First-principles data

- Ba2YGaTe5 (Cmc21): r²SCAN electronic part of the relative permittivity at the r²SCAN level 7.32
- GeV3O9 (#130): r2SCAN+U density 3.37 g/cm^3, formation energy ΔE_cp relative to the most competing phases 35 meV atom⁻¹
- CdAlSbTe (#31): HSE calculated energy gap 1.75 eV
- indium aluminum arsenide (InAl7As8) (#216): r²SCAN bulk modulus B 73 GPa